At the r2SCAN level, trigonal Sr3Ti2TaO9 [P-3c1] (remark: the magnetic order is undecided) shows a total magnetic moment per atom of 0.00 μB per atom.
According to PBEsol, cubic ScMgCuAu [F-43m] has an E_form of -0.49 eV/atom.
According to r2SCAN, cubic K7NaSn2Ge6 [Pa-3] has a total magnetic moment per atom of 0.00 μB per atom.
At the HSE06 level, tetragonal Sr2NiTiO5 [P4/mmm] shows a calculated bandgap of 3.39 eV.
According to Slack's formula on r²SCAN's elastic constants, hexagonal ThNiSn [P63mc] has a lattice thermal conductivity at 300 K from the Slack model of 4.1 W m⁻¹ K⁻¹.
According to r2SCAN, tetragonal Sc23VO32 [P4/mmm] (wavelength: 633, thickness: 10) has a polarization contrast in reflectance at 633 nm of 3 points, a mean absorption cross section per unit volume of a small sphere in water at wavelengths from 400 to 700 nm of 18.5 μm² per μm³, a mean absorption cross section per unit volume of a small sphere in water at wavelengths from 700 to 1350 nm of 32.1 μm² per μm³ and a mean imaginary relative permittivity ε″ due to interband transitions in the 800–2500 nm range of 1.2.
At the r²SCANh level, tetragonal GaTh3N5 [P4/ncc] shows a total magnetic moment per atom of 0.00 μB per atom.
At the r2SCAN level, orthorhombic LiUCo2B8 [Pmc21] shows a total magnetic moment per atom of 0.23 μB per atom.
At the r2SCAN level, orthorhombic Cs2SnO3(110) [Cmcm] shows a surface energy γ of 0.33 J/m^2.
At the r²SCAN+U level, cubic NiO2 [Pa-3] shows a total magnetic moment per atom of 0.00 μB per atom.
At the Boltzmann equation in r²SCAN level, rhombohedral Ca3La7Ce3N13 [R3] (temperature: 300) shows a mean κ_lat at T = 300 K obtained by solving the phonon Boltzmann equation with r2SCAN force constants of 2.07 W m⁻¹ K⁻¹, a 300 K lattice thermal conductivity (LTC) in the lowest-κ direction from r2SCAN Boltzmann transport calculations of 2.07 W m⁻¹ K⁻¹, a κ_L,max/κ_L,min at 300 K (r2SCAN, BTE) of 1.00, a mean relative phonon linewidth at 300 K (BTE, r2SCAN) of 5.87 % and a relative coherence contribution to the lattice thermal conductivity at 300 K (BTE, r2SCAN) of 35.25 %.
According to rev-vdW-DF2, rhombohedral PbBiAuS3 [R3m] has a ρ of 7.00 g/cc and an energy relative to the most stable decomposition products of 57 meV/atom.